{"formula": "Ba2O11Rb2Sr2W2", "sg": "P1", "xc": "PBEsol", "ΔHf [eV/atom]": -2.58}
{"formula": "NiCrReO6", "sg": "P-421m", "xc": "r2SCAN+U", "ΔHf [eV/atom]": -1.83}